DFT results

compound; case; functional; remark; initial-state Ga 1s binding energy relative to the average for gallium in the defect-free film [eV]; Ga 1s binding energy shift in the initial-state approximation, relative to the same atom without the defect [eV]
Ga-Zn-O in the amorphous phase (Ga:Zn at. ratio 5:1); "Ga atom (bonded to 5 O; 3.62 Å from the defect) at an O vacancy holding one H (charge +1; as H on metal; the missing O was bonded to 3 Ga; nearest metals Ga at 1.6 Å, Ga at 1.9 Å, Ga at 3.0 Å, Ga at 3.2 Å and Ga at 3.6 Å)"; DFT-r2SCAN; "not checked against measurements; a learned potential made the glass; includes a lasting rearrangement of the glass; without the cell's charged background, about 0.2 eV higher per unit of positive charge; with the core hole its sign may differ"; -0.06; 0.48
In-Ga-O in the amorphous phase (In:Ga at. ratio 1:5); "Ga atom (bonded to 5 O; 3.84 Å from the defect) at an O vacancy (charge +2; the missing O was bonded to 3 Ga; nearest metals Ga at 1.6 Å, Ga at 2.0 Å, Ga at 2.1 Å, In at 2.9 Å and Ga at 3.6 Å)"; DFT-r2SCAN; "not checked against measurements; a learned potential made the glass; without the cell's charged background, about 0.2 eV higher per unit of positive charge; with the core hole its sign may differ"; 0.07; -0.17